Calculated properties

[r2SCAN ΔSCF on r2SCAN+rVV10 geometries] bare, unpassivated (-111) surface of the monoclinic polymorph of ZrO2, F atom (bonded to C, and to Zr of the surface; one of 2 alike) of intact adsorbed octafluorocyclobutane, θ = 0.75 nm⁻² (remark: its lab check passed, but had no case like this): F 1s binding energy (referenced to the vacuum level of the adsorbate-free surface, calibrated to one measured line) = 694.14 eV